Calculated properties

1. cubic boron phosphide, P-site As, neutral charge state: PBEsol (partly with r²SCAN force constants) + T-matrix and Boltzmann transport (remark: the same calculation in r2SCAN missed its lab check) threshold defect concentration (10% decrease in lattice thermal conductivity κ$_{lat}$, 300 K) 2.5e+18 cm⁻³, threshold defect concentration (50% decrease in lattice thermal conductivity κ$_{lat}$, 300 K) 5.6e+19 cm⁻³
2. diamond cubic silicon (Fd$\bar{3}$m), substitutional Fe atom, q = -1, 1 unpaired spin, without phonon-carrier scattering: HSE06 (partly with r²SCAN force constants) + T-matrix and Boltzmann transport (remark: the same calculation in r2SCAN missed its lab check on dopants that give free carriers; leaves out scattering by the defect's spin or reorientation; rough, as its electronic state depends on the k-points) threshold defect concentration (10% decrease in lattice thermal conductivity κ$_{lat}$, 300 K) 6.8e+17 cm⁻³, threshold defect concentration (50% decrease in lattice thermal conductivity κ$_{lat}$, 300 K) 2.1e+19 cm⁻³
3. B1 magnesia, Mg-site Co, charge state +1, free-carrier scattering neglected: PBEsol (partly with r²SCAN force constants) + T-matrix and Boltzmann transport (remark: the same calculation in r2SCAN missed its lab check on dopants that give free carriers; the defect's scattering is probably a little low) threshold defect concentration (10% decrease in lattice thermal conductivity κ$_{lat}$, 300 K) 6.3e+19 cm⁻³
4. α-aluminum oxide, Al-site P, q = -2, P displaced from the lattice site, without electron-phonon scattering, isotropic average: r²SCAN + T-matrix and Boltzmann transport (remark: this method missed its lab check on dopants that give free carriers; the defect's scattering is probably a little low) threshold defect concentration (10% decrease in lattice thermal conductivity κ$_{lat}$, 300 K) 1.9e+19 cm⁻³, threshold defect concentration (50% decrease in lattice thermal conductivity κ$_{lat}$, 300 K) 2.8e+20 cm⁻³
5. BN (boron nitride) (F$\bar{4}$3m), B-site La, neutral charge state: HSE06 (partly with r²SCAN force constants) + T-matrix and Boltzmann transport (remark: the same calculation in r2SCAN missed its lab check; from a small supercell, whose images affect the defect strongly) threshold defect concentration (10% decrease in lattice thermal conductivity κ$_{lat}$, 300 K) 2.1e+18 cm⁻³, threshold defect concentration (50% decrease in lattice thermal conductivity κ$_{lat}$, 300 K) 3.4e+19 cm⁻³
6. cubic diamond (carbon), substitutional H atom, charge state +1, off-center H, free-carrier scattering neglected: HSE06 (partly with r²SCAN force constants) + T-matrix and Boltzmann transport (remark: the same calculation in r2SCAN missed its lab check on dopants that give free carriers; from a small supercell, whose images affect the defect strongly) threshold defect concentration (10% decrease in lattice thermal conductivity κ$_{lat}$, 300 K) 1.8e+18 cm⁻³, threshold defect concentration (50% decrease in lattice thermal conductivity κ$_{lat}$, 300 K) 2.4e+19 cm⁻³
7. m-hafnia, Hf-site Ca, q = -2, w/o free-carrier scattering, directional avg.: HSE06 (partly with r²SCAN force constants) + T-matrix and Boltzmann transport (remark: the same calculation in r2SCAN missed its lab check on dopants that give free carriers; the defect's scattering is probably a little low; the host's anharmonic force constants fit less well than usual) threshold defect concentration (10% decrease in lattice thermal conductivity κ$_{lat}$, 300 K) 8.4e+19 cm⁻³
8. α-gallium(III) nitride, Ga-site Pt, charge state 0, 3 unpaired spins, isotropic average: HSE06 (partly with r²SCAN force constants) + T-matrix and Boltzmann transport (remark: the same calculation in r2SCAN missed its lab check; leaves out scattering by the defect's spin or reorientation) threshold defect concentration (10% decrease in lattice thermal conductivity κ$_{lat}$, 300 K) 2.4e+18 cm⁻³, threshold defect concentration (50% decrease in lattice thermal conductivity κ$_{lat}$, 300 K) 5.8e+19 cm⁻³
9. zincblende indium(III) arsenide (F$\bar{4}$3m), As-site Ge, charge state -1, free-carrier scattering neglected: HSE06 (partly with r²SCAN force constants) + T-matrix and Boltzmann transport (remark: the same calculation in r2SCAN missed its lab check on dopants that give free carriers; the defect's scattering is probably a little low; the change in the bonds probably reaches beyond the atoms calculated) threshold defect concentration (10% decrease in lattice thermal conductivity κ$_{lat}$, 300 K) 1e+20 cm⁻³
10. 4H-silicon carbide, C-site P, defects of charge +1 on quasi-cubic C sites of the 4H lattice, mean over crystal directions, ignoring scattering by free carriers: PBEsol (partly with r²SCAN force constants) + T-matrix and Boltzmann transport (remark: the same calculation in r2SCAN missed its lab check on dopants that give free carriers; the defect's scattering is probably a little low) threshold defect concentration (10% decrease in lattice thermal conductivity κ$_{lat}$, 300 K) 1.2e+19 cm⁻³, threshold defect concentration (50% decrease in lattice thermal conductivity κ$_{lat}$, 300 K) 2.8e+20 cm⁻³
11. ZnInGaO$_{4}$ (indium gallium zinc oxide) (R3m), Zn-site Be, ordered supercell, charge state 0, isotropic average: HSE06 (partly with r²SCAN force constants) + T-matrix and Boltzmann transport (remark: the same calculation in r2SCAN missed its lab check; the real, disordered material conducts heat much less well) threshold defect concentration (10% decrease in lattice thermal conductivity κ$_{lat}$, 300 K) 1.1e+20 cm⁻³
12. gallium antimonide-I, Ga-site Zn, charge state -1, free-carrier scattering neglected: r²SCAN + T-matrix and Boltzmann transport (remark: this method missed its lab check on dopants that give free carriers; the defect's scattering is probably a little low) threshold defect concentration (10% decrease in lattice thermal conductivity κ$_{lat}$, 300 K) 1.2e+20 cm⁻³
13. zincblende gallium(III) phosphide, Ga-site Zr, charge state +1, free-carrier scattering neglected: r²SCAN + T-matrix and Boltzmann transport (remark: this method missed its lab check on dopants that give free carriers; the defect's scattering is probably a little low) threshold defect concentration (10% decrease in lattice thermal conductivity κ$_{lat}$, 300 K) 2.3e+18 cm⁻³, threshold defect concentration (50% decrease in lattice thermal conductivity κ$_{lat}$, 300 K) 4e+19 cm⁻³
14. cubic boron arsenide, B-site Be, charge state -1, free-carrier scattering neglected: HSE06 (partly with r²SCAN force constants) + T-matrix and Boltzmann transport (remark: the same calculation in r2SCAN missed its lab check on dopants that give free carriers) threshold defect concentration (10% decrease in lattice thermal conductivity κ$_{lat}$, 300 K) 1.4e+18 cm⁻³, threshold defect concentration (50% decrease in lattice thermal conductivity κ$_{lat}$, 300 K) 1.6e+19 cm⁻³
15. beta-silicon nitride, N-site O, site: N 2c (3-fold axis), charge state: -1, w/o free-carrier scattering, directional avg.: HSE06 (partly with r²SCAN force constants) + T-matrix and Boltzmann transport (remark: the same calculation in r2SCAN missed its lab check on dopants that give free carriers; the defect's scattering is probably a little low; this method makes the pure crystal's conductivity far too high; a defect's relative effect may be much too large) threshold defect concentration (10% decrease in lattice thermal conductivity κ$_{lat}$, 300 K) 8.4e+18 cm⁻³, threshold defect concentration (50% decrease in lattice thermal conductivity κ$_{lat}$, 300 K) 1.3e+20 cm⁻³
16. monoclinic zirconium dioxide (P2$_{1}$/c), Zr-site Zn, q = -2, w/o free-carrier scattering, directional avg.: HSE06 (partly with r²SCAN force constants) + T-matrix and Boltzmann transport (remark: the same calculation in r2SCAN missed its lab check on dopants that give free carriers; the defect's scattering is probably a little low; the host's anharmonic force constants fit less well than usual) threshold defect concentration (10% decrease in lattice thermal conductivity κ$_{lat}$, 300 K) 3.6e+19 cm⁻³, threshold defect concentration (50% decrease in lattice thermal conductivity κ$_{lat}$, 300 K) 6.3e+20 cm⁻³
17. zincblende Ge$_{0.5}$Si$_{0.5}$ (F$\bar{4}$3m), Ge-site Ru, ordered model, charge q = 0: r²SCAN + T-matrix and Boltzmann transport (remark: this method missed its lab check; the real, disordered material conducts heat much less well) threshold defect concentration (10% decrease in lattice thermal conductivity κ$_{lat}$, 300 K) 1.7e+19 cm⁻³, threshold defect concentration (50% decrease in lattice thermal conductivity κ$_{lat}$, 300 K) 2.5e+20 cm⁻³
18. zinc-blende AlP (F-43m), Ge on P's site, charge -1, no free-carrier scattering: PBEsol (partly with r²SCAN force constants) + T-matrix and Boltzmann transport (remark: the same calculation in r2SCAN missed its lab check on dopants that give free carriers; the defect's scattering is probably a little low) threshold defect concentration (10% decrease in lattice thermal conductivity κ$_{lat}$, 300 K) 7.4e+18 cm⁻³, threshold defect concentration (50% decrease in lattice thermal conductivity κ$_{lat}$, 300 K) 1.6e+20 cm⁻³
19. wurtzite BeO (P63mc), vacancy on Be's site, charge -2, no free-carrier scattering, averaged over directions: HSE06 (partly with r²SCAN force constants) + T-matrix and Boltzmann transport (remark: the same calculation in r2SCAN missed its lab check on dopants that give free carriers; the defect's scattering is probably a little low; a lower structure may have been missed; this charge state may not be the stable one) threshold defect concentration (10% decrease in lattice thermal conductivity κ$_{lat}$, 300 K) 8.4e+18 cm⁻³, threshold defect concentration (50% decrease in lattice thermal conductivity κ$_{lat}$, 300 K) 1e+20 cm⁻³
20. w-aluminum nitride, Al-site Au, q = -2, w/o free-carrier scattering, directional avg.: PBEsol (partly with r²SCAN force constants) + T-matrix and Boltzmann transport (remark: the same calculation in r2SCAN missed its lab check on dopants that give free carriers; the defect's scattering is probably a little low; may not be converged in the phonon mesh; from a small supercell, whose images affect the defect strongly; rough, as an atom is too loosely held to be harmonic) threshold defect concentration (10% decrease in lattice thermal conductivity κ$_{lat}$, 300 K) 3.2e+18 cm⁻³, threshold defect concentration (50% decrease in lattice thermal conductivity κ$_{lat}$, 300 K) 4.8e+19 cm⁻³
21. B3 aluminum antimonide, Al-site Cu, charge state -2, free-carrier scattering neglected: r²SCAN + T-matrix and Boltzmann transport (remark: this method missed its lab check on dopants that give free carriers; the defect's scattering is probably a little low) threshold defect concentration (10% decrease in lattice thermal conductivity κ$_{lat}$, 300 K) 9.6e+18 cm⁻³, threshold defect concentration (50% decrease in lattice thermal conductivity κ$_{lat}$, 300 K) 1.5e+20 cm⁻³
22. zincblende aluminum arsenide, As-site N, neutral charge state: r²SCAN + T-matrix and Boltzmann transport (remark: this method missed its lab check) threshold defect concentration (10% decrease in lattice thermal conductivity κ$_{lat}$, 300 K) 5.6e+18 cm⁻³, threshold defect concentration (50% decrease in lattice thermal conductivity κ$_{lat}$, 300 K) 8.6e+19 cm⁻³
23. diamond-cubic germanium, substitutional Pt atom, neutral charge state: HSE06 (partly with r²SCAN force constants) + T-matrix and Boltzmann transport (remark: the same calculation in r2SCAN missed its lab check; rough, as its electronic state depends on the k-points; rough, as an atom is too loosely held to be harmonic; the force constants are rough) threshold defect concentration (10% decrease in lattice thermal conductivity κ$_{lat}$, 300 K) 5.1e+17 cm⁻³, threshold defect concentration (50% decrease in lattice thermal conductivity κ$_{lat}$, 300 K) 1.9e+19 cm⁻³
24. β-Ga2O3 (C2/m), Zn on Ga's site, tetrahedral Ga site, charge -1, no free-carrier scattering, averaged over directions: HSE06 (partly with r²SCAN force constants) + T-matrix and Boltzmann transport (remark: the same calculation in r2SCAN missed its lab check on dopants that give free carriers; the defect's scattering is probably a little low) threshold defect concentration (10% decrease in lattice thermal conductivity κ$_{lat}$, 300 K) 2.5e+20 cm⁻³